DFT results

[r2SCAN+rVV10//rev-vdW-DF2] the reaction Ti(NH3)I4* → Ti(NH2)I4* + H* on N/Ti-terminated TiN(100) (remark: this method puts whole depositions too far uphill): energy of reaction with all species adsorbed separately = 0.80 eV
[rev-vdW-DF2] *H2O → *OH + *H on Rh(111) predosed with oxygen to 11.9 atoms nm⁻², periodic surface cell of 1.01 square nanometres (remark: not checked against measurements): energy of reaction with all species adsorbed separately = 1.34 eV
[optB88-vdW//rev-vdW-DF2] reaction Hf(N(CH3)2)(NH)* → Hf(N(CH3)2)N* + H* on Hf/N-terminated HfN(100) (remark: this method puts whole depositions too far uphill; the program warned about an electronic state): energy of reaction with all species adsorbed separately = 0.38 eV
[RPBE//rev-vdW-DF2] reaction AlCpCl* → AlCl* + (Cp)* on Al-terminated Al3Ta(110) (remark: this method puts whole depositions too far uphill): energy of reaction with all species adsorbed separately = 0.39 eV